First-principles data

Formula; Space group; System; Functional; Remark; Result
hexagonal chromium molybdenum nitride (Cr2Mo2N3); P6_3/mmc, no. 194; -; DFT (r2SCAN); -; magnetization M 0.00 μB/atom
triclinic zirconium niobium oxide (ZrNb2O5); P-1, no. 2; -; DFT (r2SCAN); -; calculated smallest valence-to-conduction band separation at the same k-point 0.81 eV
SrTi3Ag5; Pmma; -; DFT (r2SCAN); -; "calculated density 7.03 g cm⁻³; energy relative to competing phases 31 meV per atom; density of states at the Fermi level 0.36 per eV per atom"
monoclinic FeGeTe3; Pm, no. 6; -; r2SCAN+rVV10; -; "largest local moment 2.97 μ_B; net magnetization 0.00 T; magnitude of the spin polarisation P at the Fermi energy 1 %; energetic preference for ferromagnetism over the lowest-lying alternative ordering -109 meV per magnetic atom"
hexagonal scandium aluminum nitride (ScAl2N3); P6_3mc, no. 186; -; DFT (r2SCAN); -; magnetization M 0.00 μB/atom
tetragonal technetium ruthenium antimonide (Tc5RuSb); P4/mmm, no. 123; -; DFT (r2SCAN); the magnetic order is undecided; magnetization M 0.30 μB/atom
monoclinic copper scandium gallium oxide (CuSc2GaO6); C2/m, no. 12; -; r2SCAN+U; -; formation energy per atom -2.69 eV/atom
tetragonal intermetallic Nb2Fe; I4/mmm, no. 139; -; DFT (r2SCAN); -; "largest local moment 2.10 μ_B; net magnetization 0.20 T; magnitude of the spin polarisation P at the Fermi energy 21 %; energetic preference for ferromagnetism over the lowest-lying alternative ordering 62 meV per magnetic atom"
monoclinic palladium telluride (PdTe4); P2/m, no. 10; -; r2SCAN+rVV10; -; "calculated density 7.37 g cm⁻³; energy relative to competing phases 28 meV per atom; atomisation energy per atom 3.07 eV/atom; density of states at the Fermi level 0.37 per eV per atom"
Lu4O5; I212121; -; r2SCAN+rVV10; -; volume 15.3 Å³ per atom
Mg5Ni2O8; Immm; double counting: following, bands: r2scan, kelvin: 600; r2SCAN+DMFT at 600 K, paramagnetic; -; "largest long-time local moment (z component, paramagnetic DMFT) 1.87 μ_B; largest DMFT instantaneous local moment m_inst along the spin quantisation axis 1.91 μ_B"
orthorhombic intermetallic Y2Rh3AuHg2; Pmmm, no. 47; -; the RPA on formation and cohesion (on r2SCAN's orbitals); -; "ΔE_f^RPA -0.60 eV/atom; cohesive energy E_coh from ACFDT-RPA 4.30 eV/atom"
tetragonal Ti2FeRh4AlB2; P4/mbm, no. 127; -; DFT (r2SCAN); -; formation energy per atom -0.83 eV/atom
orthorhombic intermetallic Mn3Pd(211); Pmmn, no. 59; -; DFT (r2SCAN); -; E_surf 1.63 J m⁻²
antifluorite Rb2Te; -; -; hybrid DFT (HSE06); -; calculated smallest valence-to-conduction band separation at the same k-point 2.93 eV
monoclinic nickel palladium fluoride (NiPdF4); P2_1/c, no. 14; -; r2SCAN+U; -; volume 11.3 Å³ per atom